r²SCAN run on Ac5Pb3Ge [P63/mcm] finished: net magnetic moment μ = 0.00 μ_B/atom
r²SCAN run on Pd2Be17 [P-6m2] finished: formation enthalpy = -0.11 eV atom⁻¹
r²SCAN run on LuTaP2 [P63/mmc] finished: bulk modulus K = 143 GPa
r2SCANh run on Zn2I5Cl [P21/m] finished: mean atomic volume = 39.1 Å³ per atom
r2SCAN+U run on Ca2V3O8 [C2/m] finished: shear modulus = 58 GPa, Young's modulus E = 151 GPa
r2SCAN+rVV10 run on (101)-oriented NaSr2SbO surface [P4/mmm] finished: surface energy = 0.82 J m⁻²
Boltzmann equation in r2SCAN, with Tl's mass set to 114.8 run on Tl2Ag2Mo9Se11 [C2/c], temperature: 300, mass of: Tl, mass: 114.8 finished: mean phonon Γ/ω at 300 K (r2SCAN BTE, atomic mass of one species altered) = 4.88 %, coherence fraction κC/(κP + κC) at 300 K from r2SCAN BTE calculations with one element's mass modified = 57.97 %, four-phonon scattering fraction for heat-carrying modes at 300 K from the Boltzmann transport equation with r2SCAN and an altered atomic mass for one element = 24.4 %, phonon mean free path at 50% cumulative lattice thermal conductivity at 300 K (BTE, r2SCAN, one element's mass changed) = 1.9 nm
PBEsol, with the gap widened to HSE06's run on zinc-blende AlAs [F-43m], carriers: electrons finished: high-frequency dielectric constant with the band gap corrected to the HSE06 value = 8.4, static dielectric constant with the band gap corrected to the HSE06 value = 10.4
DD-r2SCANH run on BeCo2O4 [P63mc] finished: minimum direct energy gap less the fundamental gap with the dielectric-dependent hybrid DD-r²SCANH = 0.00 eV
r2SCAN+U+rVV10 run on SiO2 (silica) [C2/m] finished: theoretical density = 2.36 g/cm³ [experimental value: SiO2 (phase not stated): density 2.65 g/cm³ (crystalline)]
HSE06 run on NaAuS [Ccc2], temperature: 300 finished: lattice thermal conductivity along the most conductive direction at 300 K from the Boltzmann transport equation with HSE06 = 1.10 W/mK, average lattice thermal conductivity without isotope scattering at 300 K from the Boltzmann transport equation using HSE06 = 0.93 W/mK, four-phonon scattering fraction for heat-carrying phonons at 300 K (BTE, HSE06) = 13.0 %, Λ50 at 300 K (phonon BTE, HSE06) = 26.4 nm, BTE-calculated a-axis lattice thermal conductivity κL at T = 300 K at the HSE06 level = 0.85 W/mK, lattice thermal conductivity κb at 300 K from HSE06 BTE calculations = 1.10 W/mK
r2SCANh run on MgTiMoO6 [P21212] finished: calculated direct gap Eg^dir = 3.56 eV, theoretical density = 4.54 g/cm³
phonons at Γ and the response to a field (r2SCAN) run on La3Ag3Bi4 [I-43d], temperature: 900, bands: hse06, carriers: holes, doping: 19 finished: εs (AMSET input) = 33.1, ħω_po = 12 meV
HSE06 run on Cu3Au3Nb2Se8 [R3m] finished: calculated bandgap = 1.87 eV
r2SCAN+rVV10 run on (10-1)-oriented Li2TiSe3 surface [C2/m] finished: surface energy = 0.46 J m⁻²
r2SCAN with the gap of HSE06, with independent particles run on SrPbHg6Ti8O24 [R3] finished: film k at 633 nm = 0.00, real part of the film's complex refractive index at 633 nm = 2.51
r2SCAN+rVV10 run on Ba2MgTaO6 [Fm-3m] finished: current spin polarisation (positive for majority spin) = -100 %, √⟨v_F²⟩ = 1.92 10⁵ m/s, lowest intraband plasma frequency over all polarization directions = 1.84 eV, resistivity × mean free path (ρλ) = 28.7 10⁻¹⁶ Ω m², (ρλ)_min (best transport axis) = 28.7 10⁻¹⁶ Ω m², resistivity scaling figure of merit ρ0 × λ (worst axis) = 28.7 10⁻¹⁶ Ω m²
r²SCAN run on KF (potassium fluoride) [P63/mmc] finished: net magnetic moment μ = 0.00 μ_B/atom
r²SCAN run on Cs8AlO4 [I4/mcm] finished: net magnetic moment μ = 0.04 μ_B/atom
r²SCAN run on Ca3As2O6 [R-3] finished: κL along a at 300 K (BTE, r2SCAN) = 4.51 W/mK, b-axis lattice thermal conductivity at 300 K from the Boltzmann transport equation with r2SCAN = 4.51 W/mK, lattice contribution to the c-axis thermal conductivity at 300 K from Boltzmann transport theory at the r2SCAN level = 3.74 W/mK, r2SCAN BTE mean free path Λ50 at 50% thermal conductivity accumulation at 300 K = 22.6 nm, isotopically pure average lattice thermal conductivity at 300 K (r2SCAN, BTE) = 4.26 W/mK, four-phonon scattering rate of heat-carrying phonons normalized to their total rate at 300 K (Boltzmann equation, r2SCAN functional) = 5.1 %
Boltzmann equation in PET-MAD, on a structure that the potential relaxed and DFT didn't run on Tl3Sc3Te2Se4 [C2/m], temperature: 300 finished: mean relative phonon linewidth at 300 K (BTE, machine-learning potential) = 8.00 %
r²SCAN run on MgAu2O3 [P6322] finished: theoretical density = 10.09 g/cm³, energy relative to competing phases = -10 meV/atom, energy of cohesion = 3.94 eV atom⁻¹
r²SCAN run on CaTiPd2Bi2 [I-42d] finished: calculated direct gap Eg^dir = 0.58 eV
HSE06 run on BeB2O4 [I-4], temperature: 300, grain: 20 finished: lattice thermal conductivity along the most conductive direction at 300 K from the Boltzmann transport equation with HSE06 = 174.05 W/mK, average lattice thermal conductivity without isotope scattering at 300 K from the Boltzmann transport equation using HSE06 = 157.44 W/mK, four-phonon scattering fraction for heat-carrying phonons at 300 K (BTE, HSE06) = 1.4 %, Λ50 at 300 K (phonon BTE, HSE06) = 140.0 nm, BTE-calculated a-axis lattice thermal conductivity κL at T = 300 K at the HSE06 level = 140.98 W/mK, lattice thermal conductivity κb at 300 K from HSE06 BTE calculations = 140.98 W/mK
r²SCAN run on HfZr2O3 [P-62m], (11-22) surface finished: surface energy = 1.77 J m⁻²
r2SCAN+U run on CoO2 (cobalt dioxide) [C2/m] finished: formation enthalpy = -0.86 eV atom⁻¹
r²SCAN run on elpasolite-type K2LiFeF6 [Fm-3m] finished: shear modulus = 31 GPa, Young's modulus E = 78 GPa
r²SCAN run on Nb6AlSn [Pm-3] finished: formation enthalpy = -0.22 eV atom⁻¹
HSE06+D3 run on Li4Be2P2S [P-3m1] finished: mean atomic volume = 12.9 Å³ per atom
HSE06 run on NaInTe2 [R-3m] finished: formation enthalpy = -0.65 eV atom⁻¹
Boltzmann equation in PET-MAD, on a structure that the potential relaxed and DFT didn't run on MgZn3Se4 [P-43m], temperature: 300 finished: average phonon thermal conductivity at 300 K from Boltzmann transport with an ML potential = 14.50 W/mK, highest principal lattice thermal conductivity at 300 K from the Peierls–Boltzmann equation with a machine-learned force field = 14.50 W/mK, smallest eigenvalue of κ_lat (ML potential, phonon BTE, T = 300 K) = 14.50 W/mK, κL anisotropy (max/min) at 300 K from the phonon BTE with an ML potential = 1.00, isotopically pure mean κL at 300 K (MLIP, BTE) = 15.41 W/mK, mean relative phonon linewidth at 300 K (BTE, machine-learning potential) = 0.71 %
Boltzmann transport at a constant relaxation time (r2SCAN's bands fitted to HSE06's, with spin-orbit coupling) run on Cs4AgCl3 [Pm-3m], temperature: 600, bands: hse06, doping: 21 finished: S (n-type, 10²¹ cm⁻³, 600 K, constant τ) = -154 μV/K, conductivity mass for n-type doping of 10²¹ cm⁻³ at 600 K = 0.99 mₑ, Nv*K* at 600 K for an electron density of 10²¹ cm⁻³ = 5.7, peak thermoelectric power factor (PF) for electrons at 600 K with a constant relaxation time of 10 fs = 67.6 μW/(cm K²), doping-optimised n-type power factor along the most favourable axis at 600 K for a 10 fs scattering time = 67.6 μW/(cm K²), ratio of the maximum n-type power factor along the best axis to the worst-axis power factor at the same carrier concentration and 600 K = 1.0